Calculated properties

α-cristobalite SiO2(101) with a single-silanol surface concentration of 4.9 × 10¹⁴ cm⁻², reaction O-Zr(C5H5)(NMe2)2* + H2O2 → O-Zr(C5H5)(NMe2)(OOH)* + HNMe2 (co-reactant's ligand exchange; following O-H* + ZrCp(NMe2)3 → O-Zr(C5H5)(NMe2)2* + HNMe2; the grafted Zr is bonded to one O of the surface), computational cell spanning 1.63 nm^2
functional: r2SCAN+rVV10
lower limit of the transition-state imaginary vibrational frequency: 250 cm⁻¹